Crystal & Symmetry & System & Functional & Total energy per atom referenced to zero strain [meV atom⁻¹] & Average in-plane stress (σxx + σyy)/2 (tensile > 0) [GPa] \\
\hline
In3GaSe4 & R3m, rhombohedral & +3% equibiaxial strain in (0001) & rVV10 & 11.29 & 1.961 \\
NaLiCuPS4 & I-4, tetragonal & +1.6% biaxial strain parallel to (001), zero out-of-plane strain & PBEsol & 3.225 & 1.617 \\